First-principles data

We ran r²SCAN ΔSCF on r²SCAN+rVV10 geometries on a surface Ni atom (bonded to 4 Si, and to Ge of the adsorbate; 0.1 Å above the adsorbate-free surface's top heavy atom) beside reacted GeCl4 (split into Cl3Ge (on Ni and Si) and Cl (on Si)) on clean NiSi(010) (Pnma setting, b the shortest axis) (coverage 0.89 × 10¹⁴ cm⁻²) (remark: its lab check passed, but had no case like this; the thin slab distorts; the surface is metastable, as it has a lower form; its calibration, in a metal, may not carry over; other products may be lower) and found that its core-level Ni 2p3/2 binding energy (from the Fermi level, calibrated to one measured line) is 853.40 eV.
We ran r²SCAN ΔSCF on r²SCAN+rVV10 geometries on a surface Ni atom (bonded to 6 Al and 3 Ni, and to N of the adsorbate; level with the adsorbate-free surface's top heavy atom) beside intact adsorbed benzotriazole on pristine NiAl (110) facet (coverage 1.08 × 10¹⁴ cm⁻²) (remark: its lab check passed, but had no case like this) and found that its core-level Ni 2p3/2 binding energy (from the Fermi level, calibrated to one measured line) is 852.85 eV, its core-level Ni 2p3/2 binding-energy shift (relative to the substrate's own line) is -0.02 eV, its initial-state part of the Ni 2p3/2 shift (relative to the substrate's own line) is 0.15 eV and its final-state (screening) part of the Ni 2p3/2 shift (relative to the substrate's own line) is -0.17 eV.